{"formula": "B₄N₂PSb", "sg": "#8", "xc": "HSE06", "calculated band gap [eV]": 0.00}
{"formula": "Cs₂LiCoC₆N₆", "sg": "#225", "xc": "rSCAN", "calculated band gap [eV]": 4.74}
{"formula": "pyrite-type IrSe₂", "xc": "HSE12+SOC", "calculated band gap [eV]": 0.00, "lab value": "IrSe2 (Pnma): optical gap = 1.0 eV (298 K, approximate)"}
{"formula": "ordered Al₀.₅Ga₀.₅B₂", "sg": "#71", "xc": "TM", "calculated band gap [eV]": 0.00}